Simulation summary

Within PBEsol, gallium on the germanium site (site 2 of 2) in a sheet of GeAsSe (1 out of 8) (remark: doubtful) is found to have a total spin moment per cell of 0.997 μB.
Within r²SCAN, LaYTaNbO$_{8}$ in #5 is found to have an average volume per atom of 13 A^3/atom.
KIn$_{2}$Ga in #216 was studied in MACE-MPA-0 (machine-learned potential), where its heat of formation equals 0.0 eV per atom.
Within PBE, the PdAu(11$\bar{2}$0) surface in #166 (5.6 Å thick film) is found to have an electron work function of 5.1 eV.
Within LDA, zirconium on the yttrium site in M-yttrium tantalate in #15 (1 out of 4) (remark: doubtful) is found to have a total spin moment per cell of 0.259 μB.
Within HSE06, a slab cut parallel to the (010) plane of Ca$_{2}$SnGe (thickness: approx. 9 Å, indexing: ordered cell, substitution: Ba for outermost Ca) is found to have a theoretical electronic band gap of 0.0 eV.
CsKPbO$_{3}$ in #11 was studied in MS2 (remark: doubtful: it includes the strain energy of another functional's geometry), where its heat of formation equals -1.4 eV per atom.
the Ti$_{2}$GeSi$_{3}$(110) surface in #20 (17.9 Å thick film) was studied in PBEsol, where its mean distance to the closest neighbouring atom equals 2.523 Å, its film thickness (nucleus to nucleus) equals 16.88 Å and its shortest nearest-neighbor distance equals 2.477 Å.
Within r²SCAN, the neutral carbon vacancy in aluminum monoxycarbide in #187 (32-atom supercell, referenced to the pure elements) is found to have a ΔE$_{f}$ of 5.1 eV.
Within PBE, AgPb$_{3}$ in #225 is found to have an average volume per atom of 28 A^3/atom.
Within PET-OMat-S (machine-learned potential), In$_{4}$AlP$_{3}$As$_{2}$ in #160 is found to have a heat of formation of -0.3 eV per atom.
Within LDA, thenardite (anhydrous sodium sulfate) in #70 (remark: doubtful: it includes the strain energy of another functional's geometry) is found to have a heat of formation of -2.0 eV per atom. When Na2SO4 (Fddd) is measured, the formation enthalpy is -1387.8 kJ/mol (thenardite, 298 K).
Within B3LYP+D4, the 2H delafossite copper gallium oxide(10$\bar{1}$0) surface (5.1 Å thick film) is found to have a theoretical electronic band gap of 2.6 eV. As measured, bulk CuGaO2 (phase not stated) has an optical gap of 3.6 eV (direct absorption edge, at F and L points).
Within WC, Ca2Cd2SbAsI2 in Fmm2 is found to have an average volume per atom of 39 A^3/atom.
Within PBE, magnesium on the indium site in Zn$_{3}$InGaO$_{6}$ in #160 (1 out of 4) (remark: doubtful) is found to have a total spin moment per cell of 0.366 μB and a highest spin moment of any atom of 0.031 μB.
the MgZn$_{3}$O$_{4}$(11$\bar{2}$0) surface in #160 (4.8 Å thick film) was studied in LDA, where its E$_{vac}$ − E$_{CBM}$ equals 4.3 eV.
A nanosheet of InAlS$_{3}$ in #8 (3-layer slab) was studied in HSE06@PBE (remark: doubtful), where its E$_{vac}$ − E$_{CBM}$ equals 5.3 eV.
A slab cut parallel to the (11$\bar{2}$0) plane of tantalum mononitride (≈7 Å thick, Ta → Nb substitution at the outermost Ta sites) was studied in PBE, where its near-Fermi-level density of states (DOS, window half-width ≈ 0.2 eV) equals 0.532 states/eV per atom.
In$_{2}$ScAlN$_{4}$ in #8 was studied in PET-OMat-S (machine-learned potential), where its average volume per atom equals 14 A^3/atom.
A nanosheet of Sb$_{2}$TaNbS$_{8}$ was studied in r2SCAN+D3(BJ)-ATM, where its electron work function equals 5.6 eV.
A sheet of BN in P-6m2 (2 layers) was studied in r²SCAN (remark: doubtful: it includes the strain energy of another functional's geometry), where its cleavage energy E$_{cl}$ equals 0.1 J m-2.
the YAgTe$_{2}$(100) surface in #113 (10.4 Å thick film) was studied in PBE (remark: doubtful: it includes the strain energy of another functional's geometry), where its surface energy γ equals 0.4 J m-2.
A neutral carbon interstitial in B20 nickel monosilicide (32-atom host supercell) was studied in PBEsol, where its near-Fermi-level density of states (DOS, window half-width ≈ 0.4 eV) equals 0.335 states/eV per atom.
the RhMnS$_{4}$(010) surface in #14 (5.5 Å thick film) was studied in vdW-DF-C09 (remark: doubtful), where its near-Fermi-level density of states (DOS, window half-width ≈ 0.2 eV) equals 0.508 states/eV per atom.
Within PBEsol, a slab cut parallel to the (010) plane of NbMn (~11 Å thick ({110} of the parent cubic lattice), outermost Mn replaced by Cr) is found to have an electron work function of 4.6 eV.
Within PBE, the GaAl$_{2}$Sb$_{3}$(010) surface in #44 (6.6 Å thick film) is found to have a mean distance to the closest neighbouring atom of 2.693 Å, a film thickness (nucleus to nucleus) of 4.933 Å and a shortest nearest-neighbor distance of 2.682 Å.
Chlorine on the tellurium site (next to 4 Cd) in MgCd$_{2}$Te$_{3}$ in #156 (1 out of 12) was studied in PBE, where its lattice parameter along the a axis equals 4.671 Å, its lattice parameter c equals 11.36 Å, its average distance from the dopant site to its 4 nearest neighbors equals 2.876 Å and its relative change in volume per atom equals 0.400 %.
Within PBE+D3(BJ), Fe$_{2}$STe in #11 (remark: doubtful) is found to have a lattice parameter along the a axis of 6.530 Å, a length of lattice vector b of 3.636 Å, a lattice parameter c of 7.117 Å, a mass density of 5.975 g/cm^3, a mean distance to the closest neighbouring atom of 2.261 Å and a conventional unit cell angle β of 116.8 °.
Y$_{2}$LuScO$_{6}$ in #146 was studied in r²SCAN, where its average volume per atom equals 15 A^3/atom.
PtNiGeSi in #11 was studied in MACE-MPA-0 (machine-learned potential), where its Hill shear modulus equals 56.86 GPa and its Hill-averaged Young's modulus equals 151.0 GPa.
Within r²SCAN, phosphorus on the sulfur site (site 3 of 3) in WMoS$_{3}$Te in #156 (1 out of 12) is found to have a theoretical largest gap near E$_{F}$ of 0.410 eV and a theoretical occupied-unoccupied gap of 0.000 eV.
Within HSE06@PBE, Ga$_{3}$PAs$_{2}$ in #119 is found to have a theoretical electronic band gap of 1.7 eV.